| Formula | Space group | System | Method | Remark | Workfunction [eV] |
|---|---|---|---|---|---|
| Zr3ZnN(110) surface | Cmcm | 12.7 Å thick | vdW-DF-cx | - | 2.44 |
| HfPt2Cu | - | (100)-oriented slab, approximately 8 Å in thickness, {110}-oriented in the parent tetragonal frame, silver in place of the outermost copper | HSE | - | 4.52 |
| Ni3Au2CuSn6(10-10) surface | P-31m | 6.1 Å thick | HSE | - | 4.31 |
| Ba2PtAuAl4 | - | (010)-oriented slab, approximately 8 Å thick, indexed in the ordered unit cell, with Sn on the outermost Al sites | HISS+SOC | doubtful: this k-mesh is coarse for a metal | 3.86 |
| TiMoSe4 | Cm | nanosheet, layer count 3 | rVV10 | - | 5.75 |
| La4Y4Sc(001) surface | I4/mmm | 5.1 Å thick | GGA-PBEsol | - | 2.93 |
| PtSbAs(001) surface | P213 | 15.6 Å thick | LDA | - | 5.15 |
| Pd2InAl | P4/mmm | (110) surface, 4.3 Å film | r²SCAN | doubtful | 4.62 |
| ordered Zr0.75Ti0.25Rh(110) surface | P4/mmm | 4.4 Å thick | r²SCAN | - | 3.83 |
| Cr4N(010) surface | Fdd2 | 9.2 Å thick | HISS | - | 3.55 |
| ordered Hf0.5Ti0.5TaGe(100) surface | I4mm | 7.6 Å thick | r²SCAN | - | 4.20 |
| PdCu4Zn5 | - | (110)-oriented slab, ≈8 Å thick, Zn → Al substitution at the outermost Zn sites | SG4 | - | 4.64 |
| Ba5Mg4In4(101) surface | C2/m | 9.4 Å thick | r²SCAN | doubtful: the cells may differ in a second way, such as a distortion that only some of them made, so their differences needn't come from the stated change | 2.25 |
| ScVB4 | P6/mmm | (11-20) surface, 9.1 Å film | HSE | - | 4.62 |
| Zn2In3 | P4/mbm | (100) surface, 14.4 Å film | r²SCAN | - | 4.14 |
| CaAu2GaAl(100) surface | P4/nmm | 8.6 Å thick | LDA | - | 4.22 |
| Ag4Cu(101) surface | I4/m | 10.0 Å thick | vdW-DF-C09 | - | 4.05 |
| SrIr2In2(100) surface | I4/mmm | 9.0 Å thick | HSE | - | 3.94 |
| Zr3Ta2AlC2(11-20) surface | P3m1 | 6.3 Å thick | r²SCAN+SOC | - | 3.24 |
| TlInF3(101) surface | I4/mmm | 12.7 Å thick | LDA | doubtful | 4.55 |
| Y4ZnGa3(010) surface | Imm2 | 8.6 Å thick | HSE | - | 3.25 |
| Sc3RhNi2(110) surface | P4/mmm | 8.9 Å thick | r²SCAN+rVV10 | - | 3.85 |
| Sc6Zr2Ag | - | (10-10) film, about 15 Å thick (on the ordered crystal's own axes), with Hf for the outermost Sc | HSE | - | 3.85 |
| Ta4N5 | - | (100) film, about 14 Å thick, with C for the outermost N | GGA-PBEsol | - | 3.79 |
| PdAuIn2(110) surface | P4/mmm | 7.0 Å thick | GGA-PBEsol | - | 4.54 |
| Ni3Ge2 | R-3m | (0001) surface, 12.2 Å film | LDA | - | 4.74 |
| Ta8Pt | Fmmm | (001) surface, 13.6 Å film | HSE03 | - | 4.79 |
| SrCaAuAg(110) surface | F-43m | 7.9 Å thick | MS0 | - | 2.67 |
| Ge3Te4 | R-3m | sheet, 2 layers | r²SCAN+rVV10 | - | 4.89 |
| BaMgGa3(100) surface | I-4m2 | 9.0 Å thick | HSE | - | 3.42 |
| PrCu2Sn2 | P4/nmm | (100) surface, 4.4 Å film | PBEsol+SOC | - | 4.21 |
| SrZnIn2Sn(100) surface | I4mm | 4.7 Å thick | HSE | - | 3.92 |